SiH2(NEt2)2 adsorbed on bare monoclinic HfO2(-111), coverage 0.57 per nm², intact by rev-vdW-DF2//r2SCAN+rVV10 (remark: not checked against measurements) => adsorption energy, negative when adsorption is favourable -1.59 eV
SiMe2(NMe2)2 adsorbed on bare α-Al2O3(0001), molecular adsorbate, areal density 0.73 nm⁻² by RPBE-D3//r2SCAN+rVV10 (remark: not checked against measurements; at best metastable, as a reacted form is lower in r2SCAN+rVV10) => adsorption energy, negative when adsorption is favourable -2.33 eV
MeOH adsorbed on GaN(0001), with NH2 on three in four of the top Ga atoms and NH3 on the rest, coverage 0.95 per nm², intact by RPBE-D3//r2SCAN+rVV10 (remark: not checked against measurements; the slab has an unscreened polarization field) => adsorption energy, negative when adsorption is favourable -0.38 eV
Br2 adsorbed on a free monolayer of MoS2, coverage 0.72 per nm², intact by rev-vdW-DF2//r2SCAN+rVV10 (remark: not checked against measurements) => adsorption energy, negative when adsorption is favourable -0.38 eV
cyclo[CH2CH2CH2CH2CH2CH2] adsorbed on N/Ti-terminated TiN(100) by r2SCAN+rVV10//rev-vdW-DF2 (remark: the same calculation in rev-vdW-DF2 missed its lab check) => surface binding energy of the adsorbate, Eb (negative if bound) -0.57 eV, formation energy w.r.t. CH4(g) + H2(g) 3.78 eV
SiCl4 adsorbed on the hydroxylated (0001) surface of wurtzite ZnO with 5.6 bridging OH per nm², molecular adsorbate, areal density 0.92 nm⁻² by RPA@PBEsol//r2SCAN+rVV10 (remark: not checked against measurements; the slab has an unscreened polarization field; at best metastable, as a reacted form is lower in r2SCAN+rVV10; a bond of the surface opens) => adsorption energy, negative when adsorption is favourable -1.49 eV
CH3 adsorbed on ethylbenzene-precovered Ru(0001) (1.3 PhEt/nm²), 1.59 nm² cell, PhEt: ethylbenzene by rev-vdW-DF2 (remark: this method missed its lab check on clean surfaces) => surface binding energy of the adsorbate, Eb (negative if bound) -2.30 eV
CH3C(CH3)O/Mo(110) by optB88-vdW//rev-vdW-DF2 (remark: the same calculation in rev-vdW-DF2 missed its lab check) => surface binding energy of the adsorbate, Eb (negative if bound) -1.95 eV, E_f [CH4(g)/H2O(g)/H2(g) reference] 0.86 eV
SiH3(NMe2) adsorbed on amorphous Si2N2O with 1.7 NH2, 3.4 OH and 3.4 NH per nm², molecular adsorbate, areal density 0.85 nm⁻² by ωB97M-V//r2SCAN+rVV10 (remark: not checked against measurements; one small patch, and a learned potential made the glass; the surface is metastable, as it has a lower form) => adsorption energy, negative when adsorption is favourable -0.64 eV
HexSH adsorbed on hydroxylated monoclinic ZrO2(-111), with 4.5 bridging OH per nm², molecular adsorbate, areal density 0.75 nm⁻² by RPBE-D3//r2SCAN+rVV10 (remark: not checked against measurements; at best metastable, as a reacted form is lower in r2SCAN+rVV10) => adsorption energy, negative when adsorption is favourable -1.12 eV
cyclo[CH(SiH3)CHCHCHCH] adsorbed on Si-terminated hexagonal MoSi2(10-11) by r2SCAN+rVV10//rev-vdW-DF2 (remark: the same calculation in rev-vdW-DF2 missed its lab check) => surface binding energy of the adsorbate, Eb (negative if bound) -1.36 eV, E_f [SiH4(g)/CH4(g)/H2(g) reference] 5.40 eV
SiH4 on Si(100)-(2×1) with each dimer atom capped by a single H, molecular adsorbate, areal density 0.85 nm⁻² by ωB97M-V//r2SCAN+rVV10 (remark: not checked against measurements) => adsorption energy, negative when adsorption is favourable -0.27 eV
InMe3 adsorbed on amorphous Si3N4 with 4.3 NH2 and 4.3 NH per nm², molecular adsorbate, areal density 0.86 nm⁻² by r2SCAN+rVV10 (remark: not checked against measurements; one small patch, and a learned potential made the glass; the surface is metastable, as it has a lower form; at best metastable, as a reacted form is lower in r2SCAN+rVV10) => adsorption energy, negative when adsorption is favourable -1.26 eV
bis(N,N'-diisopropylacetamidinato)cobalt adsorbed on α-cristobalite SiO2(101) with 4.9 single silanols per nm², molecular adsorbate, areal density 0.61 nm⁻² by ωB97M-V//r2SCAN+rVV10 (remark: the same calculation in r2SCAN+rVV10 missed its lab check) => adsorption energy, negative when adsorption is favourable -1.25 eV
HBr on bare La2O3(0001) in its hexagonal polymorph, molecular adsorbate, areal density 0.83 nm⁻² by rev-vdW-DF2//r2SCAN+rVV10 (remark: not checked against measurements; at best metastable, as a reacted form is lower in r2SCAN+rVV10) => adsorption energy, negative when adsorption is favourable -0.27 eV
Ti(NMe2)4 adsorbed on bare Ti(0001), molecular adsorbate, areal density 0.84 nm⁻² by rev-vdW-DF2 (remark: the same calculation in r2SCAN+rVV10 missed its lab check; the program warned about an electronic state; at best metastable, as a reacted form is lower in r2SCAN+rVV10) => adsorption energy, negative when adsorption is favourable -2.79 eV
PH3 on unpassivated, bare Rh(111), molecular adsorbate, areal density 1.01 nm⁻² by RPBE (remark: the same calculation in r2SCAN+rVV10 missed its lab check; at best metastable, as a reacted form is lower in r2SCAN+rVV10) => adsorption energy, negative when adsorption is favourable -1.17 eV
Al(NMe2)3 adsorbed on Si0.5Ge0.5(100)-(2×1), with one H on each dimer atom, molecular adsorbate, areal density 0.82 nm⁻² by rev-vdW-DF2//r2SCAN+rVV10 (remark: not checked against measurements; one random arrangement of the alloy; counts from the monomer, though the vapour can be largely dimers; at best metastable, as a reacted form is lower in r2SCAN+rVV10) => adsorption energy, negative when adsorption is favourable -0.61 eV
atomic Cl adsorbed on GaAs(100)-(2×2), ending in As-S pairs, 0.78 adsorbates per nm² by ωB97M-V//r2SCAN+rVV10 (remark: not checked against measurements) => adsorption energy, negative when adsorption is favourable -1.96 eV, adsorption energy per half Cl2 molecule consumed, free Cl2 as reference -0.71 eV
Cu(acac)2 adsorbed on Al-terminated θ-CuAl2(001) precovered with 2.7 CH3CH(CH2)CH3 per nm², 1.83 nm² cell, acac: acetylacetonate by r2SCAN+rVV10//rev-vdW-DF2 (remark: the same calculation in rev-vdW-DF2 missed its lab check on clean surfaces; the surface itself rearranges; it may split as it lands; the search may have missed a lower arrangement of the layer) => surface binding energy of the adsorbate, Eb (negative if bound) -4.20 eV
AlCl2F on Al/Ni-terminated NiAl(110) by rev-vdW-DF2 (remark: this method missed its lab check) => surface binding energy of the adsorbate, Eb (negative if bound) -1.78 eV, formation energy (reference phases: Al(s), HCl(g), HF(g), H2(g)) -5.03 eV
CH3CH2CH2CH3 on Al/Sc-terminated Al3Sc(111) by RPBE//rev-vdW-DF2 (remark: the same calculation in rev-vdW-DF2 missed its lab check) => surface binding energy of the adsorbate, Eb (negative if bound) 0.20 eV, formation energy w.r.t. CH4(g) + H2(g) 2.59 eV
ZnEt2 adsorbed on chlorinated rutile TiO2(110), with 2.6 terminal Cl and 2.6 bridging Cl per nm², coverage 0.87 per nm², intact by HSE06-D3//r2SCAN+rVV10 (remark: not checked against measurements; depends on the slab's thickness; at best metastable, as a reacted form is lower in r2SCAN+rVV10) => adsorption energy, negative when adsorption is favourable -1.17 eV
NO on an AlN(0001) slab with NH2 on three out of four top Al atoms and NH3 on the others, molecular adsorbate, areal density 1.00 nm⁻² by ωB97M-V//r2SCAN+rVV10 (remark: not checked against measurements; the slab has an unscreened polarization field) => adsorption energy, negative when adsorption is favourable -0.11 eV
MoOCl4(ads) on bare α-phase MoO3(010), molecular adsorbate, areal density 0.77 nm⁻² by HSE06-D3//r2SCAN+rVV10 (remark: not checked against measurements) => adsorption energy, negative when adsorption is favourable -0.84 eV
HCOOH on clean RuAl(110), molecular adsorbate, areal density 1.00 nm⁻² by vdW-DF2 (remark: the same calculation in r2SCAN+rVV10 missed its lab check; at best metastable, as a reacted form is lower in r2SCAN+rVV10) => adsorption energy, negative when adsorption is favourable -0.32 eV
NH2 adsorbed on bare Al(111), coverage 0.91 per nm², intact by r2SCAN+rVV10 (remark: this method missed its lab check) => adsorption energy, negative when adsorption is favourable -3.11 eV
adsorbed F atom on F-precovered Ir(111), precoverage 11.6 × 10¹⁴ cm⁻², A = 1.03 nm² by rev-vdW-DF2 (remark: this method missed its lab check on clean surfaces) => surface binding energy of the adsorbate, Eb (negative if bound) -3.54 eV, weakening of adsorption relative to the clean surface (positive if weaker) 0.10 eV
AlMe3 adsorbed on a free monolayer of WSe2, molecular adsorbate, areal density 0.66 nm⁻² by r2SCAN+rVV10 (remark: not checked against measurements; counts from the monomer, though the vapour can be largely dimers) => adsorption energy, negative when adsorption is favourable -0.54 eV
CoCp2 adsorbed on Co(0001) by r2SCAN+rVV10//rev-vdW-DF2 (remark: the same calculation in rev-vdW-DF2 missed its lab check) => surface binding energy of the adsorbate, Eb (negative if bound) -1.33 eV, formation energy referenced to solid Co and gas-phase CH4 and H2 12.49 eV
TiCl4 on Ge(100)-(2×1) where every dimer carries one OH on one atom and one H on the other, the OH always on the same side of the row, molecular adsorbate, areal density 0.78 nm⁻² by rev-vdW-DF2//r2SCAN+rVV10 (remark: not checked against measurements) => adsorption energy, negative when adsorption is favourable -1.04 eV
H2O on clean InP(110), molecular adsorbate, areal density 0.68 nm⁻² by RPA@PBEsol//r2SCAN+rVV10 (remark: this method missed its lab check) => adsorption energy, negative when adsorption is favourable -0.76 eV